La$_2$YAl$_3$O$_9$ in P4/mmm, tetragonal, biaxially strained by +1.5% in the (001) plane, cell otherwise fixed by r²SCAN -> energy relative to the unstrained cell 7.277 meV/atom, mean in-plane stress, positive in tension 7.069 GPa